At the PBE level, a neutral Si-on-Ti antisite in TiSiO4 [I-4m2] (under -1.5% of biaxial strain in the (001) plane (on the ordered crystal's own axes), 24-atom cell) shows a mean outward shift of the defect site's first shell of neighbours of -0.162 Å and a largest shift of a host atom of 0.164 Å.
At the PBE level, a sheet of GeTiO3 [R-3] (2 layers thick) shows an electron affinity of 3.90 eV.